DFT results

formula & system & method & remark & E_a,min of the single hop from H on metal to hydroxyl, q = +1 [eV] & easiest single-hop barrier for hydrogen migration among the metal cations, charge state +1 [eV] \\
\hline
one H trapped in an O vacancy in amorphous InGaZnO4 & site mean & r2SCAN & a learned potential made the glass; not checked against measurements; in r2SCAN it would probably ionise first at some sites & 1.27 & 1.84 \\